First-principles data

At the PET-OMAD-S (machine-learned potential) level, Al₂NP (R3m) shows a bulk modulus K of 115 GPa.